Calculated properties

Q: What does r2SCAN+rVV10 give for the band of the O-H stretch of OH bonded to Ge (one mode per cell) at the reacting site after the step O-H* + SiMe3(NMe2) → O-SiMe3* + HNMe2 on Ge(100)-(2×1), with one OH and one H on each dimer, and every OH on the same side of the row (1.3 nm² cell) (remark: not checked against measurements; the product may have lower forms)?
A: The infrared intensity (per cell, field normal to the surface) is 18 km/mol.

Task: estimate the DFT (PBEsol) result for the band of the rock of CH3 bonded to Al (the higher in wavenumber of 2 such; 3 modes per cell) at the reacting site after the step O-SiMe3* + [AlMe2(OiPr)]2 → O-Al2Me3(OiPr)2* + SiMe4 (earlier: SiMe3(NMe2) binds at O-H and loses NMe2 as HNMe2) on OH-terminated α-cristobalite SiO$_{2}$(101) with 4.9 single Si-OH groups per nm² (1.6 nm² surface cell) (remark: not checked against measurements; the product may have lower forms; less sure, as it couples to atoms that were held).
Answer: infrared intensity (per cell, field normal to the surface) 96 km/mol

Task: estimate the r2SCAN+rVV10 result for the band of the rock of CH3 bonded to N (the 2nd highest in wavenumber of 4 such; one mode per cell) at the reacting site after the step Hf(NMe2)4 → Hf(NMe2)3* + NMe2* on clean (111) surface of iridium (1.0 nm² surface cell) (remark: not checked against measurements; the product may have lower forms).
Answer: infrared intensity (per cell, field normal to the surface) 0.4 km/mol

Q: What does DFT (PBEsol) give for the band of the antisymmetric C-H stretch of CH3 bonded to C (6 modes per cell) at the reacting site before the step O-SiH2(NHtBu)* + H2O → O-SiH2(OH)* + tBuNH2 (earlier: SiH2(NHtBu)2 binds at O-H and loses NHtBu as tBuNH2) on a-InGaZnO$_{4}$ (6.9 OH/nm²) (1.2 nm² surface cell) (remark: not checked against measurements; one small patch, and a learned potential made the glass)?
A: The infrared intensity (per cell, field normal to the surface) is 30 km/mol.

Q: What does DFT (PBEsol) give for the band of the W-F stretch of F bonded to W (one mode per cell) at the reacting site after the step WF4* → WF3* + F* (earlier: WF6 dissociates at its bond to F, then the fragment gives F to the face) on clean (110) surface of molybdenum (1.1 nm² surface cell) (remark: not checked against measurements; the product may have lower forms)?
A: The infrared intensity (per cell, field normal to the surface) is 91 km/mol.

Q: What does rev-vdW-DF2 give for the band of the antisymmetric Si-O stretch of O bonded to C and Si (mixed with the skeletal bend at Si bonded to C, N and two O; one mode per cell) at the reacting site after the step N-H* + Si(nPr)(OMe)3 → N-Si(nPr)(OMe)2* + MeOH on β-Si$_{3}$N$_{4}$(0001) with 6.0 NH$_{2}$/nm² and 6.0 NH/nm² (1.5 nm² surface cell) (remark: not checked against measurements; the product may have lower forms)?
A: The infrared intensity (per cell, field normal to the surface) is 5.8 km/mol.

Task: estimate the rev-vdW-DF2 result for the band of the bend of OH bonded to Hf (one mode per cell) at the reacting site before the step O-H* + TaCl5 → O-TaCl4* + HCl on hydroxylated (-111)-oriented monoclinic HfO$_{2}$ surface with 2.3 × 10¹⁴ terminal and 2.3 × 10¹⁴ bridging OH per cm² (1.3 nm² surface cell) (remark: not checked against measurements).
Answer: infrared intensity (per cell, field normal to the surface) 20 km/mol

Task: estimate the rev-vdW-DF2 result for the band of the wag of GeH2 bonded to Ge (mixed with the wag of H bonded to Ge and Si; the higher in wavenumber of 2 such; one mode per cell) at the reacting site after the step Ge2H6(g) → Ge2H5* + H* (at the two atoms of one dimer (bare Ge and bare Ge)) on clean Si(001)-2×1 (2.4 nm² cell) (remark: not checked against measurements; the product may have lower forms).
Answer: infrared intensity (per cell, field normal to the surface) 19 km/mol

Q: What does r2SCAN+rVV10 give for the band of the C-O stretch of CO bonded to Mo (the 2nd highest in wavenumber of 3 such; one mode per cell) at the reacting site after the step Mo(CO)6 → Mo(CO)5* + CO* on clean (110) surface of tungsten (1.1 nm² surface cell) (remark: not checked against measurements; the product may have lower forms)?
A: The infrared intensity (per cell, field normal to the surface) is 3.3 km/mol.

Q: What does rev-vdW-DF2 give for the band of the antisymmetric Mo-F stretch of F bonded to Mo (one mode per cell) at the reacting site after the step MoF6 → MoF5* + F* on clean α-Al$_{2}$O$_{3}$(0001) surface (1.4 nm² surface cell) (remark: not checked against measurements; the product may have lower forms; less sure, as it couples to atoms that were held)?
A: The infrared intensity (per cell, field normal to the surface) is 0.2 km/mol.

Q: What does rev-vdW-DF2 give for the band of the Ru-C stretch of CH bonded to two C and Ru (mixed with the antisymmetric Ru-C stretch of C bonded to two C and three Ru; one mode per cell) at the reacting site after the step RuCp2 → C10H9Ru* + H* (RuCp2 dissociates at a C-H bond of a ring) on Ru(0001) surface with a (2×2) overlayer of O in hcp hollows at 0.25 ML coverage (1.0 nm² surface cell) (remark: not checked against measurements; the product may have lower forms)?
A: The infrared intensity (per cell, field normal to the surface) is 7.2 km/mol.